Simulation summary

compound & symmetry & system & method & remark & result \\
\hline
HfAuCuIn & F-43m & on the lattice of HfPdCuIn & DFT (PBEsol) & - & bulk modulus 182 GPa \\
ordered NiWSi1.5Ge0.5 & P4mm & +1.5% shear strain between [100] and [001] & DFT (r2SCAN) & - & density of states within about 0.2 eV of the Fermi level 0.681 states/eV per atom; energy relative to the unstrained cell 0.362 meV/atom; shear stress 0.575 GPa \\
Zr2TiS3Se3 & R3 & -1% uniaxial strain along [11-20] & r2SCAN+D3(BJ) & - & theoretical smallest direct gap 0.892 eV \\
B2 CoFe & Pm-3m & - & BEEF-vdW & - & orbital moment of the most magnetic element 0.060 μB \\
MgSn2Sb2 & R-3m & on the lattice of MgSn2As2 & DFT (PBEsol) & - & density of states within about 0.2 eV of the Fermi level 0.289 states/eV per atom; shear modulus (Hill average) 34.42 GPa; Young's modulus (Hill average) 92.09 GPa; elastic constant C11 145.4 GPa; elastic constant C12 60.58 GPa; elastic constant C13 82.50 GPa \\
ZrV2C & Cmcm & +1.2% biaxial strain in the (010) plane & DFT (PBEsol) & - & density of states within about 0.2 eV of the Fermi level 0.757 states/eV per atom; energy relative to the unstrained cell 4.576 meV/atom; mean in-plane stress, positive in tension 4.905 GPa \\
Cu2CdHfSe2Te2 & Fmm2 & - & DFT (r2SCAN) & - & density 6.372 g/cm³; mean distance to the nearest neighbour 2.527 Å; lattice constant a 8.521 Å; lattice constant b 8.574 Å; lattice constant c 11.86 Å; mean distance from the Hf site to its 4 nearest neighbours 2.632 Å \\
Cu5AuSn2 & Amm2 & -2.25% biaxial strain in the (001) plane & DFT (r2SCAN) & - & lattice constant a 4.194 Å; lattice constant b 5.593 Å; lattice constant c 10.14 Å; density 10.50 g/cm³; mean distance to the nearest neighbour 2.619 Å; shortest distance from Sn to its first shell of neighbours 2.708 Å \\
ordered InAl0.5Ga0.5Se3 & R3m & -0.75% uniaxial strain along [11-20] & HSE06+D3(BJ) & - & theoretical band gap 1.4 eV \\
In7PAs4Sb2 & R3m & - & BEEF-vdW & - & bulk modulus 42 GPa \\
Be4ZnSe5 & I-4m2 & - & hybrid DFT (HSE06) & - & formation energy -0.9 eV/atom \\
aluminum tetraoxycarbide & Cmc21 & - & DFT-LDA & doubtful & hole mass (harmonic mean over directions) 5.378 m_e \\